Calculated properties

Within ωB97M-V//ωB97X-D3(BJ), the ZrCl3 + I⁺ dissociation channel of isolated ZrCl3I⁺ (remark: not checked against measurements; includes a large, rough spin-orbit shift) is found to have a dissociation energy at 0 K of 3.79 eV.

Within B3LYP-D4/C-PCM, the third transition state in the aqueous cleavage of the Y-O bond of Y(OH)2(H2O)-OY(OH)2(H2O) (a cluster model of Y2O3) by H2O2 (keeping its O-O bond) (3 further explicit waters, etchant at 1 mol/L, a path on which the metal first binds the new group; at this point: Y-O breaks) is found to have a Y-O distance (bond to the leaving group) of 3.158 Å and a magnitude of the imaginary frequency of 112 cm-1.

Within rev-vdW-DF2, the band of the symmetric Si-H stretch of SiH3 bonded to Si (2 modes per cell) at the reacting site after the step Si2H6(g) → SiH3* + SiH3* (at the two atoms of one dimer (bare Si and bare Si)) on Si0.5Ge0.5(001) slab with 2×1 reconstruction and H passivation of the remaining surface sites (lateral cell size 2.5 nm²) (remark: not checked against measurements; the product may have lower forms) is found to have an infrared intensity (per cell, field normal to the surface) of 36 km/mol.

gaseous TiHF3 (name: trifluorohydridotitanium) was studied in ωB97M-V//ωB97X-D3(BJ), where its change in the cation's energy on relaxing from the neutral's geometry (the cation is rearranged) equals -3.29 eV and its change in the anion's energy on relaxing from the neutral's geometry equals -0.71 eV.

Within harmonic transition-state theory on optB88-vdW//rev-vdW-DF2, the reaction SiClF2* → SiF2* + Cl* on Si-terminated C54-TiSi2(111) (remark: the same calculation in rev-vdW-DF2 missed its lab check on barriers; the saddle has no imaginary mode on a rigid slab) is found to have a log10 of the forward rate constant in s⁻¹ (200 °C) of 9.3, a log10 of the forward rate constant in s⁻¹ (300 °C) of 9.9, a log10 of the forward rate constant in s⁻¹ (400 °C) of 10.3 and a log10 of the backward rate constant in s⁻¹ (300 °C, per site at unit coverages) of 11.8.

gaseous SiH2(nBu) (name: butyldihydridosilicon) was studied in r2SCAN-D4//ωB97X-D3(BJ) (remark: this method's mean absolute error is over its lab check's limit), where its adiabatic electron affinity equals 1.12 eV.

Within DFT-r2SCAN, interstitial H in amorphous In-Ga-Zn oxide (In:Ga:Zn = 2:2:1) (charge -1, as a hydroxyl whose O is bonded to Zn at 2.07 Å, In at 2.22 Å, In at 2.32 Å, with the next O 2.12 Å from H) (remark: a learned potential made the glass; this method's wavenumbers just missed their lab check) is found to have a harmonic O-H stretch wavenumber of 3656 cm-1, a O-H bond length of 0.969 Å and a Bader charge of H of 0.58 e.

Within DFT-r2SCAN, a Zn atom (neighbours O at 1.93, 2.10 and 2.11 Å; H at 1.58 Å; nearest metal Ga at 2.84 Å; 1.58 Å from the defect) at an O vacancy holding one H (charge 0; as H on metal; the missing O was bonded to 1 Ga and 2 Zn; nearest metals Zn at 1.5 Å, Zn at 2.1 Å, Ga at 2.7 Å, Ga at 3.0 Å and Ga at 3.4 Å) in amorphous ternary oxide containing gallium and zinc in a mole ratio of 1 to 1 (remark: not checked against measurements; a learned potential made the glass; the isotropic part lacks core polarization; this form is never the stable one in HSE06) is found to have an isotropic ⁶⁷Zn hyperfine coupling of 7.7 MHz, a principal ⁶⁷Zn hyperfine value (smallest in size) of 7.4 MHz, a principal ⁶⁷Zn hyperfine value (middle in size) of 7.4 MHz and a principal ⁶⁷Zn hyperfine value (largest in size) of 8.3 MHz.

Within harmonic transition-state theory on optB88-vdW//rev-vdW-DF2, the reaction Mo((CH3)3CN)2(N(CH3)2)* → Mo((CH3)3CN)2* + N(CH3)2* on Mo/N-terminated β-Mo2N(001) (remark: the same calculation in rev-vdW-DF2 missed its lab check on barriers; the program warned about an electronic state) is found to have a log10 of the forward rate constant in s⁻¹ (200 °C) of 7.1, a log10 of the forward rate constant in s⁻¹ (300 °C) of 8.3, a log10 of the forward rate constant in s⁻¹ (400 °C) of 9.1 and a log10 of the backward rate constant in s⁻¹ (300 °C, per site at unit coverages) of 6.5.

hexagonal dinickel phosphide (after r2SCAN structural relaxation) was studied in LAK + Boltzmann transport with a constant mean free path (remark: the same calculation in r2SCAN missed its lab check), where its apparent carrier density from the size of the mean Hall coefficient at 295 K equals 3.23 ×10²² cm⁻³ and its Hall mobility at 295 K per nm of mean free path equals 1.49 cm²/(V s).

Within PBE0-D3(BJ)//ωB97X-D3(BJ), the gas-phase dissociation SiMe2(vinyl) → SiMe2 + C2H3 (remark: not checked against measurements) is found to have a bond dissociation energy at 0 K of 3.26 eV.

Within scalar-relativistic Hartree-Fock, a two-atom system of uncharged Fe and Co in free space (most stable electronic state found, E = 0 for the dissociated atoms) (remark: not checked against measurements) is found to have an interaction energy (0.25 Å apart) of 7592.0 eV, an interaction energy (0.3 Å apart) of 4896.4 eV, an interaction energy (0.35 Å apart) of 3332.5 eV, an interaction energy (0.4 Å apart) of 2365.5 eV, an interaction energy (0.45 Å apart) of 1631.1 eV and an interaction energy (0.5 Å apart) of 1133.2 eV.

The reaction [C5H7O2]* + Hf(MeCp)2Me(OMe) → Me* + [C5H7O2]Hf(MeCp)2(OMe)* (Hf(MeCp)2Me(OMe) = methoxo(methyl)bis(methylcyclopentadienyl)hafnium) at a full inhibitor layer of acetylacetone (enol) (bound by Hacac + OH* → C5H7O2* + H2O; 3.3 per nm²) on OH-terminated amorphous HfO2 (6.7 OH nm⁻²) (in-plane cell area 1.19 nm², pressure of the gas 10 Pa) was studied in transition-state theory on rev-vdW-DF2//r2SCAN+rVV10 (remark: not checked against measurements; a product has no bond to the surface, and might desorb; an unconfirmed saddle; one patch of a glass that a learned potential made; with estimated vibrations), where its log10 of the reverse rate constant in s⁻¹ (250 °C) equals -0.9.

Within B3LYP-D4/C-PCM, the first transition state in the aqueous cleavage of the Ga-O bond of GaF2(H2O)-OGa(OH)2(H2O) (a cluster model of Ga2O3) by H2O2 (keeping its O-O bond) (3 further explicit waters, etchant at 1 mol/L, a path on which the metal first binds the new group; at this point: Ga-O forms) is found to have a Ga-O distance (bond to the leaving group) of 1.912 Å, a magnitude of the imaginary frequency of 73 cm-1, a Ga-O distance (forming bond) of 2.899 Å and an angle between the forming bond and the bond to the leaving group of 73 degrees.

the gas-phase reaction Ti(OMe)3(OEt) → Ti(OH)(OMe)3 + C2H4 was studied in r2SCAN-D4//PBE0-D3(BJ) (remark: not checked against measurements), where its activation enthalpy at 298 K (one step) equals 246.9 kJ/mol.

A vanadium-on-indium substitution in c-indium oxide (at the In site with 6 O neighbors (average distance 2.19 Å), spin moment 0 μB in the +2 charge state and 1 μB in the +1 charge state) was studied in DFT-r2SCAN (remark: from an extrapolated curve; such barriers missed their lab check, and real ones can be far lower), where its Marcus capture barrier (electron capture at charge +2) equals 0.05 eV.

Sr-doped m-HfO2 (P21/c), 3.12 cat% Sr, with 1.56% compensating O vacancies (in-plane lattice fixed to the polar phase's (111) plane at +3% biaxial strain, most stable orientation of this phase, one Hf31SrO63 special quasirandom structure) was studied in r2SCAN+rVV10, where its mean Born effective charge of Sr equals 2.68 e, its mean Born effective charge of Hf equals 5.12 e and its mean Born effective charge of O equals -2.56 e.

A C atom (bonded to O and Co; one of 3 alike) of intact adsorbed dicobalt hexacarbonyl tert-butylacetylene on bare (110) face of RuAl (adsorption density 1.00 nm⁻²) was studied in RPBE ΔSCF on r2SCAN+rVV10 geometries (remark: its lab check passed, but had no case like this; at best metastable, as a reacted form is lower), where its core-level C 1s binding energy (from the Fermi level, calibrated to one measured line) equals 286.18 eV.

Within PBEsol + spin-orbit coupling + Landauer transport, the bcc W(110) / 7 C atoms per nm² / bcc W(110) junction (listed from the bottom up, close-packed rows parallel) (remark: the same calculation in r2SCAN missed its lab check on sharp joins of pure metals; an idealized interface) is found to have a specific resistance of 1.31 fΩ m², a mean electron reflection probability of 49.4 % and a Landauer conductance per area of 0.3781 ×10¹⁵ S/m².

The point defect V_Al in HfAl in Cmcm was studied in RPBE + dilute-defect thermodynamics with r2SCAN vibrations (remark: the same calculation in r2SCAN missed its lab check on diffusion in compounds), where its log10 of the equilibrium concentration per lattice site at 400 °C (stoichiometric crystal) equals -14.1, its log10 of the equilibrium concentration per lattice site at 400 °C (0.2 at.% excess Al) equals -17.0 and its log10 of the equilibrium concentration per lattice site at 400 °C (0.2 at.% excess Hf) equals -11.3.

Within HSE06 (relaxed in HSE06), N-doped amorphous In-Ga-O (one N_O, In:Ga = 3:1) (on a fourfold-coordinated O site with In neighbors at 2.13, 2.21, 2.31 and 2.64 Å in the defect-free host) (remark: a learned potential made the glass; not checked against measurements, and a related check on crystals missed; the RPA puts such levels lower in energy; one site in one model) is found to have a transition level below conduction band (+1/-1) of 0.52 eV.

A surface Al atom (bonded to 3 O, and to N of the adsorbate; 0.3 Å above the adsorbate-free surface's top heavy atom; one of 2 alike) beside intact adsorbed SiH(NMe2)3 on bare α-Al2O3(0001) (coverage 0.73 per nm²) was studied in r2SCAN ΔSCF on r2SCAN+rVV10 geometries (remark: its lab check passed, but had no case like this; its calibration, in a metal, may not carry over), where its core-level Al 2p3/2 binding energy (from the vacuum level of the adsorbate-free surface, calibrated to one measured line) equals 78.35 eV.

Within DFT-PBEsol, amorphous-phase Ru80P20 (melt-and-quench method) (remark: a learned potential made the glass) is found to have a density of states at the Fermi level of 0.88 states/(eV atom).

the gas-phase reaction LuEt3 → LuHEt2 + C2H4 was studied in PBE0-D3(BJ), where its magnitude of the transition state's imaginary frequency equals 220 cm-1, its C-H distance in the transition state (breaking bond) equals 2.057 Å, its Lu-C distance in the transition state (breaking bond) equals 2.533 Å and its Lu-H distance in the transition state (forming bond) equals 1.993 Å.

the gas-phase dissociative ionization e⁻ + InCl2(NHtBu) → InCl(NHtBu)⁺ + Cl + 2 e⁻ was studied in ωB97M-V//ωB97X-D3(BJ) (remark: not checked against measurements), where its thermochemical threshold energy at 0 K equals 10.83 eV.

Within DFT-HSE06, the point defect C_O in YAG garnet (remark: the host's gap may be too narrow) is found to have a transition level above valence band (+4/+2) of 2.71 eV, a transition level below conduction band (+4/+2) of 3.59 eV, a transition level above valence band (+2/+1) of 2.88 eV, a transition level below conduction band (+2/+1) of 3.41 eV, a transition level above valence band (-1/-2) of 4.91 eV and a transition level below conduction band (-1/-2) of 1.38 eV.

Within LAK on r2SCAN geometries, an O atom (bonded to 2 In and 2 Zn; 2.04 Å from the defect) at an O vacancy holding one H (charge -1; as H on metal; the missing O was bonded to 2 In and 2 Zn; nearest metals In at 1.7 Å, Zn at 1.9 Å, Zn at 2.0 Å, Zn at 2.6 Å and Zn at 3.3 Å) in a-InGaZnO (In:Ga:Zn = 1:1:2) (remark: such values missed their lab check; a learned potential made the glass; it may ionize in a larger cell; metals trap two of the electrons, and in HSE06 such forms are almost never as stable as charge +1; includes a lasting rearrangement of the glass) is found to have a quadrupole coupling C_Q of ¹⁷O of 1.68 MHz.

Lu-doped m-Hf0.5Zr0.5O2 (P21/c), 6.25 cat% Lu, with 1.56% compensating O vacancies (relaxed lattice parameters and positions (zero stress), one Hf15Zr15Lu2O63 SQS, no configurational averaging) was studied in DFT-PBEsol (remark: not checked against measurements), where its energy relative to the polar Pca21 phase equals -49.4 meV per formula unit.

Within DFT-r2SCAN, wurtzite-type GaN with lithium substituted on 12.5% and niobium on 12.5% of the cation sites (relaxed lattice parameters and positions (zero stress), one Ga36Li6Nb6N48 SQS, no configurational averaging) (remark: not checked against measurements; the gap is narrow, which makes responses unsure; functionals disagree widely) is found to have an electromechanical coupling kt² of 0.4 %.

Within ωB97M-V//ωB97X-D3(BJ), gaseous Ta(NH2)3 (name: triamidotantalum) is found to have a Ta 5d share of the orbital emptied by vertical ionization of 62 %, a Ta 6s share of the orbital emptied by vertical ionization of 35 % and a root-mean-square radius of the orbital emptied by vertical ionization of 1.7 Å.

Within DD-RSH-CAM, the point defect B_Zr in ferroelectric orthorhombic zirconia (remark: this method missed its lab check) is found to have a lowest stable charge of -1 e.

An F atom (in F3S; bonded to S; F-S 1.55 Å; one of 2 alike) of reacted SF6 (split into F3S (on O) and 3 × F (on Mo)) on Mo(110)-(2×1) with 0.5 ML of O in threefold hollow sites (adsorption density 0.89 nm⁻²) was studied in r2SCAN+rVV10 (remark: other products may be lower), where its height above the adsorbate-free surface's top heavy atom equals 2.3 Å.